{"compound": "substitutional As on Si site 2 (1 Co and 4 Si neighbors) in layer 2 of the a-Co0.50Si0.50/Si interface (sample 1)", "method": "r²SCAN (our DFT code, on VASP's structure)", "impurity segregation energy from the bulk [eV]": -0.65, "ΔΦBn [eV]": -0.150}
{"compound": "Σ17(530) GB of Mo with C inserted in cavity 2", "method": "r2SCAN meta-GGA", "E_seg per defect [eV]": -2.24, "grain boundary expansion [Å]": 0.308}
{"compound": "S diffusion step along Si⁰–Si²⁺–O for entry 30 of Si(001)–SiO2 interface model A (Si–Si separation of 2.39 Å, Si–O–Si angle of 141 degrees)", "method": "r²SCAN (VASP, on a learned potential's structure, mesh: 2, repeats: 2x2x1)", "site energy difference (final site minus initial site) [eV]": 1.50}
{"compound": "O adsorbed on monolayer Rh on Pt(111) under -1.3% strain", "method": "BEEF-vdW (VASP, free layers: 2, k points: 12, layers: 4)", "adsorption energy E_ads of O at 1/4 monolayer [eV]": -2.29, "work function change at 1/4 ML [eV]": 0.45}
{"compound": "Ca migration along O-Si⁴⁺-O in a-SiO2 under +2.0% strain (model A, around site 110, Si-O-Si angles 150° and 144°)", "method": "HSE06 hybrid DFT", "ΔEf referenced to the same atom in the Si crystal [eV]": -0.77, "site energy difference (final site minus initial site) [eV]": -0.320, "activation energy for migration [eV]": 2.02}
{"compound": "O2 on Nb(110) in the presence of 3/4 ML of O adatoms", "method": "the mean of r²SCAN and BEEF-vdW", "O2 dissociation energy barrier ΔE‡ [eV]": 0.00, "E_ads(O2, dissociative) [eV]": -7.29, "φ of the starting surface before O2 is added [eV]": 5.51}
{"compound": "amorphous Ti0.62(Si,Ge)0.38 contact on Si0.5Ge0.5 (sample 3) with the Ge atom at site 3 of layer 1 (coordinated to 3 Ti, 1 Ge and 2 Si) replaced by Sn", "method": "r2SCAN meta-GGA", "excess volume introduced by the dopant [Å^3]": 5.27, "energy retained once the dopant has been removed [eV]": 0.00018, "magnitude of the irreversible volume change left after dopant removal [Å^3]": 0.077}
{"compound": "O adlayer formed by exposing a monolayer of Pt on Ir(111) to 10 langmuir of O2 at 450 K", "method": "kinetic Monte Carlo on BEEF-vdW (VASP)", "O* coverage [ML]": 0.00}
{"compound": "oxygen on a monolayer of Mo on W(110), after 1.38 L of O2 at 300 K", "method": "kinetic Monte Carlo on BEEF-vdW (VASP, runs: 64)", "O* coverage [ML]": 0.35}
{"compound": "O on Pt(111) exposed to 3 L O2 at 250 K", "method": "the mean of r²SCAN and BEEF-vdW", "remark": "a saddle wasn't confirmed", "differential E_ads(O) at final coverage [eV]": -1.08, "mean ΔE_ads per adsorbed O atom [eV]": -1.08}
{"compound": "arsenic diffusion via the O–Si⁴⁺–O path around site 20 (∠Si–O–Si = 138° and 147°) in Si(111)/SiO2 interface model B", "method": "HSE06 (VASP, on relaxed structures)", "ΔEf referenced to the same atom in the Si crystal [eV]": 3.05}
{"compound": "O on Ru(0001) exposed to 3 L O2 at 300 K", "method": "kinetic Monte Carlo on BEEF-vdW (Quantum ESPRESSO, runs: 48)", "O* coverage [ML]": 0.50}
{"compound": "In for Si in plane 1 (site 3, with 4 Ti and 3 Si as neighbours) at a contact of amorphous Ti0.50Si0.50 on Si, sample 3", "method": "r2SCAN meta-GGA", "excess volume introduced by the dopant [Å^3]": 9.66, "energy retained once the dopant has been removed [eV]": 0.00063, "magnitude of the irreversible volume change left after dopant removal [Å^3]": 0.10}
{"compound": "As for Si in plane 5 (site 1, with 4 Si as neighbours) at a contact of amorphous Ti0.50Si0.50 on Si, sample 17", "method": "HSE06 + spin-orbit coupling", "impurity segregation energy from the bulk [eV]": -0.46, "ΔΦBn [eV]": -0.980}
{"compound": "Al(OH) + H3C–SiH3 insertion reaction", "method": "ωB97M-V (PySCF, def2-TZVPD, basis: jun-cc-pV(Q+d)Z)", "insertion barrier height [kJ mol⁻¹]": 185.71}
{"compound": "oxygen on a monolayer of Ir on Pt on Pd(111)", "method": "HSE06 (VASP)", "adsorption energy E_ads of O at 1/4 monolayer [eV]": -2.05, "work function change at 1/4 ML [eV]": 0.17}